Computed values

Compound  Symmetry  Theory  Result
Cs2RbNp3O12  R-3m  r²SCAN shifted to the HSE06 gap  RI at 589 nm (polarization ⊥ c) 2.23; refractive index along the c axis at 589 nm 2.01
triclinic Ac1 H2 Np1 O6  P-1  r²SCAN shifted to the HSE06 gap  n at 589 nm along the indicatrix axis 55° from the crystallographic c axis 1.83; refractive index at 589 nm for light polarized at 27° to a 2.06; refractive index at 589 nm for light polarized in a second direction, also 55° from c 2.10
triclinic C11H9BrN2O2  P-1  r²SCAN+rVV10 shifted to the HSE06 gap  n at 589 nm along the indicatrix axis 52° from the crystallographic c axis 1.51; refractive index at 589 nm for light polarized at 34° to a 1.96; refractive index at 589 nm in a direction 40° from the b axis 2.15
monoclinic O6 Rh1 Sn1 Sr2  P2_1/c  r²SCAN shifted to the HSE06 gap  n at 589 nm along the indicatrix axis 17° from the crystallographic c axis 0.79; index of refraction along b at a wavelength of 589 nm 1.15; refractive index at 589 nm for light polarized at 52° to a 3.60
rhombohedral As1 K1 Li1 Rb1  R3m  r²SCAN+rVV10 shifted to the HSE06 gap  RI at 589 nm (polarization ⊥ c) 2.80; refractive index along the c axis at 589 nm 3.68
tetragonal cesium hexafluoroosmate(IV) (Cs2OsF6)  I4/mmm  r²SCAN shifted to the HSE06 gap  RI at 589 nm (polarization ⊥ c) 1.54; refractive index along the c axis at 589 nm 1.55
Hg(PF6)Cl  C2  r²SCAN+rVV10 shifted to the HSE06 gap  RI (589 nm, ⊥ bc plane) 1.54; index of refraction along b at a wavelength of 589 nm 1.60; refractive index along the c axis at 589 nm 1.93
trigonal Cs2 Lu1 S4 Sc1  P-3m1  r²SCAN+rVV10 shifted to the HSE06 gap  RI at 589 nm (polarization ⊥ c) 2.36; refractive index along the c axis at 589 nm 2.28
(NH4)2SrFe(CN)6  P21/c  r²SCAN+rVV10 shifted to the HSE06 gap  index of refraction along b at a wavelength of 589 nm 1.72; n(589 nm, E ⊥ ab) 1.73; a-axis refractive index at 589 nm 1.73
rhombohedral Al2 S5 Se1 Zn3  R3  r²SCAN shifted to the HSE06 gap  RI at 589 nm (polarization ⊥ c) 2.33; refractive index along the c axis at 589 nm 2.35
rhombohedral Li2 Ni1 O8 Sn3  R-3m  r²SCAN+U shifted to the HSE06 gap  RI at 589 nm (polarization ⊥ c) 1.89; refractive index along the c axis at 589 nm 1.87
CdPSe2S  C2/m  r²SCAN+rVV10 shifted to the HSE06 gap  n(589 nm, E ⊥ ab) 2.53; a-axis refractive index at 589 nm 2.87; index of refraction along b at a wavelength of 589 nm 2.92
orthorhombic Ag2 Ge1 Se4 Si1  Pmn2_1  r²SCAN+rVV10 shifted to the HSE06 gap  a-axis refractive index at 589 nm 4.59; index of refraction along b at a wavelength of 589 nm 2.91; refractive index along the c axis at 589 nm 3.11
orthorhombic La2 N4 Na1 Pa1  Fmm2  r²SCAN shifted to the HSE06 gap  a-axis refractive index at 589 nm 2.85; index of refraction along b at a wavelength of 589 nm 2.96; refractive index along the c axis at 589 nm 2.86
monoclinic In1 Ni2 Sb1 Zr2  Pm  r²SCAN shifted to the HSE06 gap with spin–orbit coupling  refractive index at 589 nm for light polarized at 14° to a 4.41; index of refraction along b at a wavelength of 589 nm 4.62; n at 589 nm along the indicatrix axis 33° from the crystallographic c axis 4.59
orthorhombic Mn1 Na1 O4 Pd1  Imma  r²SCAN+U shifted to the HSE06 gap  a-axis refractive index at 589 nm 2.49; index of refraction along b at a wavelength of 589 nm 2.73; refractive index along the c axis at 589 nm 2.44
hexagonal Al1 Ga3 Se4  P6_3mc  r²SCAN+rVV10 shifted to the HSE06 gap  RI at 589 nm (polarization ⊥ c) 2.84; refractive index along the c axis at 589 nm 2.88
CaMn(SO4)2  C2/m  r²SCAN+U shifted to the HSE06 gap  index of refraction along b at a wavelength of 589 nm 1.63; refractive index at 589 nm for light polarized at 7° to a 1.63; index of refraction at 589 nm almost perpendicular to the ab-plane 1.65
Bi(SH)S  Pnma  r²SCAN+rVV10 shifted to the HSE06 gap  a-axis refractive index at 589 nm 3.03; index of refraction along b at a wavelength of 589 nm 3.51; refractive index along the c axis at 589 nm 3.21
orthorhombic K1 O13 P4 Ta1  P2_12_12_1  r²SCAN shifted to the HSE06 gap  a-axis refractive index at 589 nm 1.65; index of refraction along b at a wavelength of 589 nm 1.67; refractive index along the c axis at 589 nm 1.67
monoclinic Al1 Au1 Cl6 K2  C2  r²SCAN+rVV10 shifted to the HSE06 gap  index of refraction along b at a wavelength of 589 nm 1.62; n at 589 nm along the indicatrix axis 17° from the crystallographic c axis 1.62; refractive index at 589 nm for light polarized at 25° to a 1.71
CaAc2ZrO6  P21/c  r²SCAN shifted to the HSE06 gap  n at 589 nm along the indicatrix axis 24° from the crystallographic c axis 2.00; index of refraction along b at a wavelength of 589 nm 2.02; refractive index at 589 nm for light polarized at 11° to a 2.03
rhombohedral Cd1 Mg1 Se1 Te1  R3m  r²SCAN shifted to the HSE06 gap with spin–orbit coupling  RI at 589 nm (polarization ⊥ c) 2.61; refractive index along the c axis at 589 nm 2.63
trigonal Er1 K3 O6 Sb2  P-3m1  r²SCAN shifted to the HSE06 gap  RI at 589 nm (polarization ⊥ c) 1.94; refractive index along the c axis at 589 nm 1.85
monoclinic Cs3 La2 Np1 Te6  C2/m  r²SCAN+rVV10 shifted to the HSE06 gap  n(589 nm, E ⊥ ab) 2.44; index of refraction along b at a wavelength of 589 nm 2.63; a-axis refractive index at 589 nm 2.76
triclinic C13H10CrO5S  P-1  r²SCAN+rVV10 shifted to the HSE06 gap  n at 589 nm along the indicatrix axis 53° from the crystallographic c axis 1.87; refractive index at 589 nm in a direction 38° from the b axis 2.03; refractive index at 589 nm for light polarized at 37° to a 2.24
AgBi2CuO2Se2  P-4m2  r²SCAN shifted to the HSE06 gap  RI at 589 nm (polarization ⊥ c) 3.97; refractive index along the c axis at 589 nm 3.81
Cs2CoP4O12  P21/c  r²SCAN+U shifted to the HSE06 gap  n (λ = 589 nm, E nearly ⊥ bc) 1.57; index of refraction along b at a wavelength of 589 nm 1.58; n at 589 nm along the indicatrix axis 9° from the crystallographic c axis 1.58
monoclinic Bi1 Ca2 Cl8 Tl1  P2/m  r²SCAN+rVV10 shifted to the HSE06 gap  index of refraction at 589 nm almost perpendicular to the ab-plane 1.92; refractive index at 589 nm for light polarized at 6° to a 1.93; index of refraction along b at a wavelength of 589 nm 1.94
C17H20ClN  P21  r²SCAN+rVV10 shifted to the HSE06 gap  n at 589 nm along the indicatrix axis 36° from the crystallographic c axis 1.66; index of refraction along b at a wavelength of 589 nm 1.76; refractive index at 589 nm for light polarized at 14° to a 1.77
hexagonal Cs1 Ho1 S2  P6_3/mmc  r²SCAN+rVV10 shifted to the HSE06 gap  RI at 589 nm (polarization ⊥ c) 2.29; refractive index along the c axis at 589 nm 2.23
monoclinic Cl3 Ho5 O10 Te2  C2/m  r²SCAN shifted to the HSE06 gap  n at 589 nm along the indicatrix axis 21° from the crystallographic c axis 1.95; index of refraction along b at a wavelength of 589 nm 1.99; refractive index at 589 nm for light polarized at 21° to a 2.04